We ran r2SCAN meta-GGA on tetragonal AgIn5La (P4/mmm, no. 123) and found that its lattice parameter a is 4.882 Å, its c lattice constant is 7.594 Å, its ρ is 7.532 g/cm3 and its mean distance to the closest neighbouring atom is 3.011 Å.
When TiMoP2 (P-3m1) is calculated with SOGGA, the atomic volume is 14.2 Å³ per atom.
We ran vdW-DF on tetragonal GaKSe2 (I4/mcm, no. 140) and found that its theoretical minimum direct energy gap is 2.407 eV.
When tetragonal AgAlTe2 (silver aluminum telluride) (P-4m2, no. 115) is calculated with WC+SOC, the electron effective mass m* is 0.07 mₑ.